LDA on r2SCAN+rVV10 geometries gives an M-phase (P21/c) ZrO2 (-111) film with 3 layers of metal ions and vacuum on both sides (H2O uptake: 4 per 44 Å² per face) (remark: the same calculation in r2SCAN+rVV10 missed its lab check) a surface energy (mean of both faces, relative to the crystal and free H2O at 0 K) of -0.80 J/m² and an energy change from the bare film (per H2O taken up, negative if favorable) of -1.449 eV.
r²SCAN gives an O atom (bonded to 3 In; 3.36 Å from the defect) at interstitial H (charge +1; as a hydroxyl; nearest metals In at 2.5 Å, In at 2.7 Å, Zn at 2.8 Å, In at 2.9 Å and In at 3.0 Å) in amorphous In-Ga-Zn oxide (In:Ga:Zn = 5:1:3) (remark: not checked against measurements; a learned potential made the glass; without the cell's charged background, about 0.2 eV higher per unit of positive charge; with the core hole its sign may differ) an initial-state O 1s binding-energy shift (relative to its element's mean in the defect-free film) of -0.04 eV and an initial-state O 1s binding-energy shift (relative to the same atom without the defect) of 0.01 eV.
rev-vdW-DF2 predicts that CCHC(O)CCHC adsorbed on the Mo (110) facet has a shortest bond from adsorbate C to surface Mo of 2.03 Å, a shortest bond from adsorbate O to surface Mo of 2.07 Å, a longest C-C bond length within the adsorbate of 1.48 Å, a longest C-H bond length within the adsorbate of 1.10 Å and a C-O bond length within the adsorbate of 1.34 Å.
optB88-vdW//r2SCAN+rVV10 gives the reaction Ru(dmbd)(CO)3 → Ru(dmbd)(CO)2* + CO* (Ru(dmbd)(CO)3 = tricarbonyl(2,3-dimethylbutadiene)ruthenium) at a full inhibitor layer of butanethiol (bound by BuSH → C4H9S* + ½ H2; 6.1 per nm²), less one molecule per cell, on clean copper (111) surface (1.48 nm² surface unit cell) (remark: not checked against measurements; the inhibitors move aside, over an unknown barrier) a reaction energy (from the separated reactants to the adsorbed products) of 0.81 eV.
r2SCAN with HSE06 band edges predicts that a F dopant on an O site (FO) in B-Nb2O5 (8f position, 2-fold Nb coordination at mean distance 1.94 Å, μ_i set to the elemental phases) (remark: not checked against measurements) has a formation energy with Fermi level in mid gap of -1.93 eV and a most stable charge with Fermi level in mid gap of 1 e.
r2SCAN+rVV10 gives NH2 adsorbed on hydroxylated anatase TiO2(001), with 4.7 terminal OH per nm² (coverage 0.78 per nm², intact) (remark: the real surface's reconstruction is left out) a net Bader charge on the adsorbate of 0.07 e, a vacuum level shift on adsorption of -0.45 eV and a magnitude of the adsorbate's Hirshfeld spin moment of 0.91 μB.
transition-state theory with Eckart tunneling on ωB97M-V//ωB97X-D3(BJ) gives the gas-phase silylation SnCl4 + SiH2Cl2 → Sn(SiHCl2)Cl3 + HCl (remark: not checked against measurements) a log10 of the rate constant in cm³ molecule⁻¹ s⁻¹ (100 °C, high-pressure limit) of -44.4, a log10 of the rate constant in cm³ molecule⁻¹ s⁻¹ (200 °C, high-pressure limit) of -38.1, a log10 of the rate constant in cm³ molecule⁻¹ s⁻¹ (300 °C, high-pressure limit) of -33.9 and a log10 of the rate constant in cm³ molecule⁻¹ s⁻¹ (400 °C, high-pressure limit) of -30.9.
ωB97M-V//r2SCAN+rVV10 predicts that ClF3 adsorbed on monolayer MoS2 (freestanding) (molecular adsorption, coverage 0.72 nm⁻²) (remark: not checked against measurements) has an adsorption energy (negative if bound) of -0.21 eV.
DD-PBE0 gives interstitial H in amorphous In-Ga-Zn oxide (In:Ga:Zn = 3:1:2) (remark: a learned potential made the glass; not checked against measurements; leaves out levels buried in the valence band; some of its traps are shallow in r2SCAN, and may ionise in a larger cell) a standard deviation over sites of the filled Kohn-Sham defect level (charge -1, as a hydroxyl beside two trapped electrons) of 0.39 eV.
r²SCAN predicts that the complex formed by a Cl dopant on an O site and a N dopant on an O site (ClO–NO) in alpha-Al2O3 (space group R-3c) (q = 0) (remark: such values missed their lab check, which had only other elements) has an initial-state Al 2p binding-energy shift from the perfect crystal (mean over 2 atoms 1.6 Å from the defect's centre) of -0.32 eV, an initial-state Al 2p binding-energy shift from the perfect crystal (one atom 2.3 Å from the defect's centre) of -0.56 eV, an initial-state Al 2p binding-energy shift from the perfect crystal (one atom 2.5 Å from the defect's centre) of 0.18 eV, an initial-state Al 2p binding-energy shift from the perfect crystal (one atom 3.0 Å from the defect's centre) of -0.63 eV and an initial-state Al 2p binding-energy shift from the perfect crystal (one atom 3.2 Å from the defect's centre) of 0.16 eV.
HSE06 (relaxed in HSE06) gives amorphous gallium zinc oxide (2:1 Ga:Zn) with one O replaced by F (at an O site originally bonded to Zn at 1.93 Å, Ga at 1.93 Å, Ga at 1.95 Å, Zn at 2.08 Å, Fermi level at the conduction band minimum, against ½F2 and ½O2) (remark: a learned potential made the glass; not checked against measurements; one site in one model; may include the glass's own relaxation) a formation energy (charge +1) of -0.07 eV and a formation energy (charge -1) of 0.19 eV.
DD-PBE0 gives interstitial molecular O2 in amorphous In-Ga-Zn-O with In:Ga:Zn of 1:2:1 (at a site beside a void where it rests at charge 0 as a triplet O2 molecule, with O bonded to In at 2.59 Å, and O bonded to In at 2.45 Å) (remark: a learned potential made the glass; not checked against measurements, and a related check on crystals missed; one site in one model; includes a lasting rearrangement of the glass) a transition level below conduction band (0/-1) of 1.87 eV and a transition level below conduction band (-1/-2) of 0.94 eV.